First-principles data

formula; symmetry; case; theory; remark; surface energy γ [J m⁻²]
(010) PtIr5Sc6 surface; No. 65; 13.3 Å thick film; HISS; doubtful: it includes the strain energy of another functional's geometry; 2.37
(110) Pt4Rh4Mo surface; No. 139; 11.5 Å thick film; SOGGA; doubtful: it includes the strain energy of another functional's geometry; 2.61